{"compound": "TiNbAlB6", "space_group": "P-6m2", "method": "DFT-r2SCAN", "shear modulus [GPa]": 217, "Young's modulus [GPa]": 507}